1. Ga16As45Se39 glass: r2SCAN with HSE06's shift (remark: a learned potential made the glass; this method failed a lab check: Tauc gap, between like materials) computed E_g (Tauc) 1.11 eV
2. (Al2O3)0.446(B2O3)0.207(SiO2)0.264(SrO)0.083 glass: r2SCAN+rVV10 (remark: a learned potential made the glass) density (d) 2.750 g cm⁻³, elastic modulus 91.0 GPa, average cation coordination number 4.20, average bond length d_avg 1.767 Å, formation energy per atom (E_form) -3.01 eV atom⁻¹
3. Hf0.59Y0.23Zr0.11Si0.07O1.515N0.247 glass: r2SCAN+rVV10 (remark: a learned potential made the glass) density (d) 7.776 g cm⁻³, elastic modulus 139 GPa, average cation coordination number 6.16, average bond length d_avg 2.155 Å, formation energy per atom (E_form) -3.40 eV atom⁻¹
4. (HfO2)0.837(Ta2O5)0.163 glass: r2SCAN (remark: a learned potential made the glass) low-frequency dielectric constant 18.1
5. amorphous Si39Y39Ta22 oxide: r2SCAN (remark: a learned potential made the glass) formation energy per atom (ΔE_f) -3.271 eV atom⁻¹
6. B0.59Si0.41O1.438N0.178 glass: r2SCAN+rVV10 (remark: a learned potential made the glass) density (d) 2.071 g cm⁻³, elastic modulus 48.4 GPa, average cation coordination number 3.38, average bond length d_avg 1.504 Å, formation energy per atom (E_form) -2.48 eV atom⁻¹
7. amorphous Ge39As24Te37: r2SCAN with HSE06's shift (remark: a learned potential made the glass; this method failed a lab check: Tauc gap, between like materials) computed E_g (Tauc) 0.514 eV
8. (HfO2)0.469(TiO2)0.25(SiO2)0.24(Al2O3)0.042 glass: r2SCAN (remark: a learned potential made the glass) low-frequency dielectric constant 14.3
9. amorphous Hf65Mg27Sr8 oxynitride with 6% N: r2SCAN (remark: a learned potential made the glass) low-frequency dielectric constant 16.9
10. B80H20 glass (ρ = 2.191 g/cm³): r2SCAN+rVV10 (remark: a learned potential made the glass) elastic modulus 303 GPa, mean coordination number 6.15, average bond length d_avg 1.769 Å, formation energy per atom (E_form) 0.128 eV atom⁻¹, pressure (−Tr(σ)/3) 9.5 GPa
11. (ZrO2)0.94(HfO2)0.06 glass: r2SCAN (remark: a learned potential made the glass) low-frequency dielectric constant 23.9
12. amorphous As22Ge15Se63: a learned potential mass per unit volume 4.053 g cm⁻³, number density 31.65 atoms/nm³, mean coordination number 2.527